Simulation summary

## silver gallium germanium sulfide in P1
r2SCAN with spin–orbit coupling results
valence spin splitting: 5 meV
conduction spin splitting: 0.00 meV

## C15H13N3O2S in P-1
HSE06 hybrid DFT results
calculated least direct gap: 2.34 eV
calculated band gap with spin-orbit coupling: 2.34 eV

## ZnCuCaSi2 in I-4m2
r2SCAN meta-GGA results
states at the Fermi level per eV per atom of its element (Ca 3d): 0.20
states at the Fermi level per eV per atom of its element (Cu 3d): 0.089
states at the Fermi level per eV per atom of its element (Zn 3d): 0.012
states at the Fermi level per eV per atom of its element (Si 3p): 0.27

## Ir2RuLa4 in C2/m
r2SCAN meta-GGA results
states at Fermi level with spin-orbit coupling: 0.51 per eV per atom
cohesive energy with spin-orbit coupling: 5.46 eV/atom